Formula  Symmetry  Case  Method  Result
HfS2  Pbca  -  PET-MAD-S 1.6 (machine-learned potential)  volume per atom 20 Å^3/atom
BSiSbN4  R3  -  PBEsol  electron effective mass 0.68 mₑ
Ca2F2S  #164  +3% shear strain between [0001] and [1-100]  PBEsol  ε(0) 9
LiHfPdAl  F-43m  -  WC  reciprocal of the direction-averaged inverse hole effective mass 0.677 mₑ
BaBi2O6Zr  #148  -  MACE-MPA-0 (machine-learned potential)  volume per atom 18 Å^3/atom
GePt4Si3  #6  -  HSE06  electronic density of states near the Fermi level (within about 0.2 eV) 0.213 states/eV per atom
LiCd2InTe2Se2  Fmm2  -  optB88-vdW  enthalpy of formation -0.7 eV per atom
AsBa4BiO  #107  -  r2SCAN  enthalpy of formation -1.7 eV per atom